crystal  space group  case  method  mean Cd–neighbor distance (4 nearest neighbors) [angstrom]
Cd3Hg3S4Se2  P1, no. 1  m/n superlattice, m = 1, n = 1  r2SCAN  2.587